First-principles data

optB88-vdW//rev-vdW-DF2 run on reaction CH3C(CH2)C(CH3)CH3* → dmbd* + H* on Ru(10-11), dmbd: 2,3-dimethylbutadiene (remark: the same calculation in rev-vdW-DF2 missed its lab check) finished: forward barrier E_a,fwd, referenced to the adsorbed reactant = 0.23 eV